thortveitite-type cadmium diarsenate by an optimally tuned hybrid with spin-orbit coupling → calculated E_gap 4.83 eV
Ba1 Pd2 Se4 (P21/m), (0 0 1) surface by RPA, on RPBE's structures → oxygen adsorption energy in the random phase approximation 1.32 eV
ZnAlPS (R3m) by r2SCAN+rVV10 → mean atomic volume 19.9 Å^3/atom
Ba3In2O6 (I4/mmm) by r2SCAN, without spin-orbit coupling, over all directions → CBM effective mass 0.39 mₑ